{"formula": "added rhodium atom in densified amorphous SiO2", "case": "midgap Fermi level", "xc": "PBEsol on r2SCAN geometries", "remark": "not checked against measurements; the glass is a bond-switching model", "lowest-energy charge state [e]": 0.00}
{"formula": "AlN(0001), with three F for every four top Al atoms", "case": "surface F atom (bonded to Al, and to B of the adsorbate; level with the adsorbate-free surface's top heavy atom) beside intact adsorbed BCl3, coverage 1.00 per nm²", "xc": "r2SCAN on r2SCAN+rVV10 geometries", "remark": "the slab has an unscreened polarization field; a bond of the surface opens", "Q_Bader of F (ground state) [e]": -0.88, "final-state partial charge on F from Bader analysis, including the charge of the core hole [e]": -0.09}
{"formula": "ZrSiO4", "sg": "I41/amd", "case": "vacancy of O next to a vacancy of O, charge -1, spin 1/2, about C2 symmetry, nucleus: Zr with 6 O at 2.23 to 2.32 Å, with the most spin", "xc": "DD-PBE0 on HSE06 geometries", "remark": "hardly checked against measurements for such a metal; this charge is never the stable one; the orbital term is left out, and may be large; the isotropic part lacks core polarization", "anisotropic component (A∥ − A_iso)/2 of the ⁹¹Zr hyperfine tensor [MHz]": 23.4}
{"formula": "Ge-O bond breaking by HF(aq) in GeO2 modeled as a Ge(OH)3-OGe(OH)3 cluster", "case": "1 M etchant, 6 more waters treated explicitly, associative channel", "xc": "ωB97M-V/SMD//B3LYP-D4", "remark": "this method missed its lab check", "gas-phase electronic contribution to the activation free energy at 25 °C [kJ/mol]": -81.0, "ΔΔG‡_solv (continuum model, 25 °C) [kJ/mol]": 18.9, "zero-point energy contribution to the Gibbs free energy of activation at 25 °C [kJ/mol]": 15.9, "ΔH_therm contribution to ΔG‡(25 °C) [kJ/mol]": -6.2, "entropic contribution (−TΔS‡) to the Gibbs free energy of activation at 25 °C [kJ/mol]": 72.3}
{"formula": "an N dangling bond (backed by two Si) near the interface of SiO2 on Si3N4", "case": "6.6 Å into the amorphous Si3N4 from interface 2, total charge 0, reaction: N-H → bare N + H on a nearby anion", "xc": "RPBE + transition-state theory with a kT/h prefactor", "remark": "one path at one site in one model; not checked against measurements", "log10(k_forward [s⁻¹]), ZPE included, at 125 °C": -3.8, "log10(k_forward [s⁻¹]), ZPE included, at 400 °C": 3.3}
{"formula": "solid Hg(S2CNMe2)2", "case": "molecular solid, space group: C2/c, formula units per primitive cell: 2", "xc": "rev-vdW-DF2", "remark": "this method missed its lab check on differences between like compounds; the molecule's bonding changes as it leaves the crystal; this functional's sublimation energies depend on the pseudopotentials", "vibrationless sublimation energy Δ_subE at 0 K [kJ/mol]": 161.7, "enthalpy of sublimation at 298 K [kJ/mol]": 157.6, "static sublimation energy without molecular relaxation [kJ/mol]": 178.5, "energy change on relaxing an isolated molecule from its crystal geometry [kJ/mol]": -16.7}
{"formula": "monoclinic hafnium dioxide", "sg": "P21/c", "case": "Hf-site Si adjacent to Hf-site W, spin-polarized, total moment 1 μB at charge state +3 and 0 μB at charge state +2", "xc": "HSE06 hybrid DFT", "remark": "the same atoms are lower as another defect; the host also self-traps holes; from an extrapolated curve; such barriers missed their lab check, and real ones can be far lower", "Marcus barrier for hole capture in charge state +2 [eV]": 0.22}
{"formula": "amorphous Ru50Ta50 (a-Ru50Ta50)", "case": "formed by rapid cooling of the melt", "xc": "LDA on PBEsol geometries", "remark": "a learned potential made the glass", "electronic density of states at the Fermi energy [states/(eV atom)]": 0.77}
{"formula": "the third intermediate in the aqueous cleavage of the Ge-Ge bond of Ge(OH)-Ge at a corner of a ten-atom cage cut from germanium and capped with H, as on a (111) face (a cluster model of germanium) by HF2⁻", "case": "3 further explicit waters, etchant at 1 mol/L, associative path; at this point: with the bond broken and a new group on the center", "xc": "ωB97M-V/SMD//B3LYP-D4", "Wiberg index of the scissile Ge–Ge bond to the leaving group": 0.06, "partial charge on the central Ge from IAO population analysis [e]": 0.89, "leaving Ge atom charge (IAO) [e]": -0.30, "Ge-F WBO (newly formed bond)": 0.55}
{"formula": "elementary step SiH3Cl(ads) → SiH2Cl(ads) + H(ads) on CO-precovered (5.7 nm⁻²) δ-Ni2Si(100) with Ni termination, indexed in the b < a < c setting", "case": "simulation cell of 1.05 nm² in the surface plane", "xc": "harmonic transition-state theory on RPBE//rev-vdW-DF2", "remark": "the layer rearranges into a higher form than its reference, and a lower one may exist; it may split as it lands", "200 °C forward rate constant, log10(k/s⁻¹)": 12.2, "300 °C forward rate constant, log10(k/s⁻¹)": 12.5, "400 °C forward rate constant, log10(k/s⁻¹)": 12.6}
{"formula": "Mn_Co substitution at the CSL Σ5 (310)[001] symmetric tilt boundary in CaF2-structured CoSi2", "case": "Co substitutional site, 1.1 Å off the boundary plane, 1 solute/0.89 nm²", "xc": "r2SCAN meta-GGA", "remark": "not checked against measurements", "E_seg relative to a substitutional site in bulk CoSi2 (negative if bound) [eV]": -0.61}
{"formula": "oxidative addition reaction Ru(CH2CHCH2)2 + N2H4 → Ru(CH2CHCH2)2(NH2)2 in the gas phase", "xc": "ωB97X-D3(BJ)", "remark": "spin-contaminated", "entropy change at 298 K and 1 bar from the separated reactants to the singlet activated complex of step 2 of 2 [J/(mol K)]": -180.4, "ΔE_ZPE (separated reactants → transition state of singlet step 2 of 2) [kJ/mol]": 0.9}
{"formula": "β-trisilicon tetranitride", "sg": "P63/m", "case": "interstitial O adjacent to interstitial O, spin-polarized, total moment 1 μB at charge state -1 and 0 μB at charge state -2", "xc": "DD-r2SCAN + one-dimensional multiphonon theory with HSE06 coupling", "remark": "from an extrapolated curve; other routes probably dominate; such values missed their lab check badly, and real capture can be far faster", "σp (direct multiphonon, 300 K, q = -2) [cm²]": 2.5e-17}
{"formula": "MFM capacitor at V = 0 (film: Pca21 Hf0.5Zr0.5O2 (001), both electrodes: Mo (110))", "case": "8 cation planes thick, ordered alloy, bcc Mo strained to fit the film, abrupt single-domain model, polarization counted from cubic fluorite, with 1/2 O removed for each outermost cation at its top interface, polarized away from the top interface", "xc": "PBEsol on r2SCAN+rVV10 geometries", "remark": "not checked against measurements", "out-of-plane E-field in the film (negative if depolarizing) [MV/cm]": 0.6}
{"formula": "bare C54-TiSi2(001)", "case": "surface Ti atom (bonded to H and 8 Si, and to Si of the adsorbate; level with the adsorbate-free surface's top heavy atom; one of 2 alike) beside reacted SiH3Cl (split into SiH3 (on Si and Ti) and Cl (on Ti)), coverage 0.64 per nm²", "xc": "r2SCAN ΔSCF on r2SCAN+rVV10 geometries", "remark": "its lab check passed, but had no case like this; the thin slab distorts; the surface is metastable, as it has a lower form; its calibration, in a metal, may not carry over; other products may be lower", "Ti 2p3/2 core-level binding energy relative to EF (calibrated against one experimental peak) [eV]": 453.88}
{"formula": "α-cristobalite SiO2(101) slab terminated with Cl at an areal density of 4.9 nm⁻²", "case": "etch step (*O)3SiCl + HCl(g) → (*O)2SiCl2 + *OH (HCl breaking the Si-O back bond), periodic slab with a lateral area of 1.63 nm²", "xc": "r2SCAN+rVV10", "outward supercell dipole with surface-bound products minus that of the starting surface [e Å]": 0.06}
{"formula": "amorphous Ga-Zn oxide (Ga:Zn = 5:1)", "case": "O atom (bonded to 2 Ga and 1 Zn; 2.92 Å from the defect) at interstitial H (charge -1; as a hydroxyl; nearest metals Ga at 2.4 Å, Ga at 2.5 Å, Ga at 2.5 Å, Ga at 2.6 Å and Zn at 2.6 Å)", "xc": "r2SCAN meta-GGA", "remark": "such values missed their lab check; a learned potential made the glass; metals trap two of the electrons; includes a lasting rearrangement of the glass", "nuclear quadrupole coupling constant C_Q of ¹⁷O [MHz]": 4.93, "EFG asymmetry parameter η": 0.43}
{"formula": "In-on-Si substitutional defect near the amorphous SiO2/amorphous InGaZnO4 heterointerface", "case": "5.8 Å from interface 2 in a-SiO2, coordinated by 4 O", "xc": "HSE06 hybrid DFT", "remark": "one site in one model; involves a charge at which the stack's own anions bond to each other; not converged with the cell's size; this method missed its lab check; includes rebonding", "vertical trap level ET − EV(a-InGaZnO4) for charge +2 → +1 [eV]": 3.06, "Franck-Condon relaxation energy in charge state +1 after the vertical transition from +2 [eV]": 1.71, "offset ΔQ of the potential energy minima in the configuration coordinate diagram, +2/+1 [amu^½ Å]": 7.6}
{"formula": "amorphous InGaZnO4 surface with OH at an areal density of 6.9 nm⁻²", "case": "N atom (in C6H19N3OTa; bonded to 2 C and Ta, and to Ga of the surface) of the adsorbed product of the step O-Ta(NMe2)4* + H2O → O-Ta(NMe2)3(OH)* + HNMe2 (earlier: Ta(NMe2)5 binds at O-H and loses NMe2 as HNMe2), surface coverage 0.86 nm⁻²", "xc": "r2SCAN ΔSCF on r2SCAN+rVV10 geometries", "remark": "not checked against measurements; one small patch, and a learned potential made the glass; the surface is metastable, as it has a lower form; the product may have lower forms", "core-level N 1s binding-energy shift relative to N bonded to 2 C and Ta in gaseous Ta(NMe2)5, a mean over 5 such atoms [eV]": 0.30, "ΔEIS(N 1s) relative to N bonded to 2 C and Ta in gaseous Ta(NMe2)5, averaged over 5 such atoms [eV]": 1.04, "ΔBE_FS(N 1s) vs. N bonded to 2 C and Ta in gas-phase Ta(N(CH3)2)5, averaged over 5 such atoms [eV]": -0.74}
{"formula": "O vacancy with 2 N in place of 2 O beside it near the interface of amorphous Al2O3 on β-Ga2O3(-201)", "case": "β-Ga2O3, 1.1 Å from interface 1", "xc": "TASK", "remark": "one site in one model; shallow levels aren't counted; involves a charge at which two N have bonded as N2 or its anion; the defect moves or rebonds away from this site; includes a wider rearrangement of the stack; a broken-symmetry spin state", "stable defect charge with Fermi energy at the valence band top of β-Ga2O3 [e]": 6, "thermodynamically stable charge state with Fermi level at the conduction band edge of β-Ga2O3 [e]": -2}
{"formula": "amorphous SiOₓ with x = 1.75 (modelled as Si40O70)", "case": "reaction Si-O + HBr → Si-Br + H-O of one molecule with one Si-O bond, at one 1.64 Å bond picked for a low product, with the attacked Si bonded to 4 O, and the leaving O to 2 Si at an angle of 128° to the bond", "xc": "r2SCAN+rVV10", "remark": "the glass is a bond-switching model", "ZPVE contribution to the reactant-complex energy (w.r.t. the infinitely separated molecule and glass) [eV]": 0.06, "zero-point energy correction to the reaction energy (relative to the free gas and the empty glass) [eV]": 0.14}
{"formula": "amorphous indium gallium oxide with an atomic In:Ga ratio of 3:1", "case": "In atom (bonded to 6 O at 2.10 to 2.56 Å), defect-free, melt-quenched sample 5", "xc": "HSE06 on r2SCAN geometries", "remark": "such values missed their lab check, which had only other elements; a learned potential made the glass", "¹¹⁵In NQCC (C_Q) [MHz]": 329}
{"formula": "Pca2₁ ZrO2 with 12.5% Tb on cation sites, compensated by vacancies on 3.12% of O sites", "case": "at zero stress, single quasirandom Zr28Tb4O62 supercell without domain walls, tensor axes: 1 long axis, 3 along P (P = 0 in fluorite)", "xc": "r2SCAN+rVV10", "remark": "not checked against measurements; a more distorted form of the stress-free polar phase is lower", "piezoelectric tensor component e33 [C m⁻²]": -1.11, "piezoelectric tensor component e31 [C m⁻²]": -0.20, "piezoelectric tensor component e32 [C m⁻²]": -1.24, "piezoelectric tensor component e15 [C m⁻²]": 0.04, "piezoelectric tensor component e24 [C m⁻²]": 0.82}
{"formula": "H-passivated Si(100)-2×1 (one H on every dimer atom) after H-to-Br exchange at an areal density of 1.7 nm⁻²", "case": "recoil ejection of SiBr from the surface, 19.06 eV of recoil energy imparted along the outward normal to the entire SiBr moiety, attached via 3 Si–Si bonds with its Si lying 2.08 Å beneath the topmost atom, 1.18 nm² simulation cell, 0 K, single run", "xc": "r2SCAN molecular dynamics", "ΔE_pot(t = 72.09 fs) [eV]": 8.42, "ΔE_pot(t = 85.89 fs) [eV]": 9.38, "ΔE_pot(t = 98.18 fs) [eV]": 9.94}
{"formula": "(110) surface of CuBr", "case": "reaction Cu* + Br* + NH3(g) → Cu vacancy + CuBr(NH3)(g) at a top Cu atom (originally bonded to 3 Br), lateral cell area of 1.78 nm²", "xc": "r2SCAN+rVV10", "remark": "not checked against measurements; the whole slab distorted, so it may not be the real surface", "overall reaction energy, normalized per atom removed [eV]": 0.88}
{"formula": "reaction Ir(EtCp)(cod)* + O* → Ir(cod)* + cyclo[C(CH2CH3)(O)CHCHCHCH]* on Ir(100)", "case": "cod: 1,5-cyclooctadiene", "xc": "harmonic transition-state theory on rev-vdW-DF2", "remark": "this method missed its lab check on barriers; the path may rise further; only an estimate, as no saddle converged", "log10 of the forward rate constant in s⁻¹ at 200 °C, per site at unit coverages": 8.3, "log10 of the forward rate constant in s⁻¹ at 300 °C, per site at unit coverages": 9.0, "log10 of the forward rate constant in s⁻¹ at 400 °C, per site at unit coverages": 9.5, "log10 of the reverse rate coefficient in s⁻¹ per surface site at 300 °C, for unit coverages of the reacting species": -18.5}
{"formula": "Sr-Mo co-doped Pbcn HfO2 (3.12 cat.% Sr, 3.12 cat.% Mo)", "case": "no applied stress, one SQS realization with cell contents Hf30SrMoO64", "xc": "r2SCAN+rVV10", "Q_Bader(Sr), mean [e]": 1.61, "Q_Bader(Hf), mean [e]": 2.73, "Q_Bader(Mo), mean [e]": 2.90, "Q_Bader(O), mean [e]": -1.35}
{"formula": "antiferrodistortive strontium titanium oxide", "case": "Ti-site Rh, spin-polarized, total moment 1 μB at charge state 0 and 0 μB at charge state -1", "xc": "DD-r2SCAN", "remark": "depends on the cell's size; may include a distortion of the host itself; such barriers missed their lab check, and real ones can be far lower", "classical barrier for electron capture at charge state 0 (configuration-coordinate diagram) [eV]": 0.62, "Marcus activation energy for electron capture by the defect in charge state 0 [eV]": 0.60, "Marcus barrier for hole capture in charge state -1 [eV]": 0.13}
{"formula": "gaseous SiHBr", "case": "name: bromosilylene", "xc": "binary-encounter-Bethe (BEB) theory on G0W0 levels//ωB97X-D3(BJ)", "remark": "not checked against measurements", "total electron-impact ionization cross section at 70 eV [Å²]": 8.51, "total electron-impact ionization cross section at 100 eV [Å²]": 7.78, "total electron-impact ionization cross section at 200 eV [Å²]": 5.65, "total electron-impact ionization cross section at 500 eV [Å²]": 3.09, "total electron-impact ionization cross section at 1000 eV [Å²]": 1.82}
{"formula": "tetragonal (P42/nmc) ZrO2 with Sc on 12.5% of the cation sites and Mo on 6.25% of the cation sites", "case": "stress-free, one quasi-random Zr26Sc4Mo2O64 cell", "xc": "r2SCAN+rVV10", "remark": "this method missed its lab check", "E − E_Pca2_1 [meV per formula unit]": -6.6}
{"formula": "substrate-free ZrO2 film 6 cation layers thick, cut parallel to the (101) plane of the tetragonal P42/nmc crystal", "case": "indexed on a 3.6 × 3.6 × 5.2 Å cell, with 2 H2O taken up on each face, doped with 1 Sr for Zr and 1 O vacancy per 45 Å² cell, dopants in the second cation layer", "xc": "r2SCAN+rVV10", "remark": "not checked against measurements; includes a lasting rearrangement of the host", "dopant formation energy with rock-salt SrO as source and monoclinic ZrO2 as sink [eV per Sr]": -0.151}
{"formula": "oxygen vacancy near the interface of germanium (001) with HfO2", "case": "0.4 Å deep in a-HfO2 from interface 1 (top (001) surface of Ge)", "xc": "HISS", "remark": "one site in one model; one charge is only metastable; the same calculation in HSE06 missed its lab check", "0/-2 CTL with respect to the VBM of Ge [eV]": 1.17}